According to HSE06 ΔSCF, a Si atom (bonded to 4 O at 1.59 to 1.75 Å; 2.3 Å from the defect's centre; 1.8 Å into the amorphous SiO2 from the interface) at interstitial H (charge +1; 1.4 Å into the amorphous SiO2 from the interface) in a stack of SiO2 layer on the (111) surface of silicon (remark: atoms' shifts narrowly missed their lab check; one small model of the interface; the frozen core made Si's shifts 12% too large in test molecules; includes this model's interface dipole) has a Si 2p XPS chemical shift from the mean binding energy inside the defect-free silicon of 4.77 eV.
According to PBEsol ΔSCF on HSE06 geometries, a Si atom (bonded to 2 N at 1.76 to 1.79 Å and 2 Si at 2.32 to 2.52 Å; 1.1 Å from the defect's centre; 2.4 Å into the amorphous Si3N4 from the interface) at an N vacancy (charge -1; 2.2 Å into the amorphous Si3N4 from the interface) in a stack of Si3N4 layer on the (111) surface of silicon (remark: atoms' shifts narrowly missed their lab check; one small model of the interface; the frozen core made Si's shifts 12% too large in test molecules; includes this model's interface dipole) has a Si 2p XPS chemical shift from the mean binding energy inside the defect-free silicon of 1.09 eV, a Si 2p binding energy shift due to initial-state effects, relative to the line averaged over the silicon interior before the defect is introduced of 0.37 eV and a contribution of final-state effects to ΔE_B(Si 2p), measured from the mean E_B inside the Si without the defect of 0.72 eV.
At the HSE06 ΔSCF level, a Si atom (bonded to 2 O at 1.62 to 1.66 Å, 1 N at 1.73 Å and 1 Si at 2.59 Å; 1.3 Å from the defect's centre; 3.3 Å into the amorphous Si2N2O from the interface) at an O vacancy (charge 0; 2.8 Å into the amorphous Si2N2O from the interface) in a stack of Si2N2O layer on the (001) surface of silicon (remark: atoms' shifts narrowly missed their lab check; one small model of the interface; the frozen core made Si's shifts 12% too large in test molecules; includes this model's interface dipole) shows a Si 2p XPS chemical shift from the mean binding energy inside the defect-free silicon of 2.49 eV.
At the PBEsol ΔSCF on HSE06+D3(BJ) geometries level, a Si atom (bonded to 3 O at 1.61 to 1.63 Å and 1 Si at 2.42 Å; 1.4 Å from the defect's centre; 3.5 Å into the amorphous SiO2 from the interface) at an O vacancy (charge 0; 2.7 Å into the amorphous SiO2 from the interface) in a stack of a-SiO2 on monolayer MoS2 (remark: atoms' shifts narrowly missed their lab check; one small model of the interface; the frozen core made Si's shifts 12% too large in test molecules) shows a ΔE_B(Si 2p) relative to the same atom in the defect-free system of -0.51 eV, a Si 2p initial-state shift referenced to the same atom without the defect of -0.07 eV and a final-state (screening) contribution to the Si 2p binding energy shift relative to the same atom in the defect-free structure of -0.44 eV.
At the PBEsol ΔSCF on HSE06 geometries level, a Si atom (bonded to 4 O at 1.58 to 1.69 Å; 6.6 Å from the defect's centre; 0.9 Å into the amorphous SiO2 from the interface) at an O vacancy with added H (charge +3; 1.4 Å into the amorphous SiO2 from the interface) in a stack of amorphous SiO2 with an orthorhombic Hf0.5Zr0.5O2(100) overlayer (remark: atoms' shifts narrowly missed their lab check; one small model of the interface; the alloy is an ordered stand-in; includes a wider rearrangement of the stack; atoms move off their sites; the passivant doesn't stay bonded at the defect; the frozen core made Si's shifts 12% too large in test molecules) shows a ΔE_B(Si 2p) relative to the same atom in the defect-free system of 0.67 eV, a Si 2p initial-state shift referenced to the same atom without the defect of 0.59 eV and a final-state (screening) contribution to the Si 2p binding energy shift relative to the same atom in the defect-free structure of 0.08 eV.
At the LAK ΔSCF on r2SCAN geometries level, a Si atom (bonded to 3 O at 1.63 to 1.68 Å and 1 N at 1.65 Å; bonded to the added N; 4.6 Å into the amorphous SiO2 from the electrode's outer plane) at N on O's site (4.4 Å into the amorphous SiO2 from the electrode's outer plane) in a stack of amorphous SiO2 sandwiched between Ru(0001) electrodes with 1.1 additional O atoms/nm² (remark: atoms' shifts narrowly missed their lab check; one small model of the interface; the shift's zero is unsure by a few tenths of an eV; the frozen core made Si's shifts 12% too large in test molecules) shows a Si 2p BE shift (reference: mean peak position in defect-free amorphous SiO2, 3–5.5 Å from the metal) of -2.74 eV.
At the r2SCAN ΔSCF on HSE06 geometries level, a Si atom (bonded to 4 O at 1.59 to 1.74 Å; 0.0 Å from the defect's centre; 0.6 Å into the amorphous SiO2 from the interface) at a regular Si atom (as a self-trapping site) (charge +2; 0.6 Å into the amorphous SiO2 from the interface) in a stack of monoclinic HfO2(001) film on an amorphous SiO2 substrate (remark: atoms' shifts narrowly missed their lab check; one small model of the interface; the frozen core made Si's shifts 12% too large in test molecules) shows a ΔE_B(Si 2p) relative to the same atom in the defect-free system of 1.38 eV.
At the r2SCAN ΔSCF on HSE06 geometries level, a Si atom (bonded to 3 Si at 2.35 to 2.63 Å and 1 Ge at 2.40 Å; 2.1 Å from the defect's centre; 2.1 Å into the Si0.5Ge0.5 from the interface) at a Ge vacancy (charge -2; 3.5 Å into the Si0.5Ge0.5 from the interface) in a stack of fully strained Si0.5Ge0.5 epilayer on (001)-oriented silicon (remark: atoms' shifts narrowly missed their lab check; one small model of the interface; the frozen core made Si's shifts 12% too large in test molecules) shows a ΔE_B(Si 2p) relative to the same atom in the defect-free system of -0.73 eV.